reaction Ni(Cp)* + H* → Ni* + CpH* on Al/Ni-terminated NiAl(110) / rev-vdW-DF2 (remark: the saddle is only one stage's, and another may be higher; DFT didn't follow the whole path) / d_TS(Ni-C), breaking bond: 2.48 angstrom / C-H bond length in the transition state (forming bond): 1.11 angstrom / transition-state imaginary-mode wavenumber with immobile slab atoms, sign dropped: 103 cm-1 / net charge on the adsorbate at the saddle point (Bader partitioning): -1.09 e / ZPE correction to E_a,fwd: 0.03 eV
reaction Ni(cyclo[CCHCHCHCH])* → Ni* + cyclo[CCHCHCHCH]* on Ni/Si-terminated NiSi(111) / rev-vdW-DF2 (remark: the saddle is mainly another motion than the bond's breaking) / d_TS(Ni-C), breaking bond: 2.08 angstrom / transition-state imaginary-mode wavenumber with immobile slab atoms, sign dropped: 33 cm-1 / net charge on the adsorbate at the saddle point (Bader partitioning): -1.09 e / ZPE correction to E_a,fwd: -0.07 eV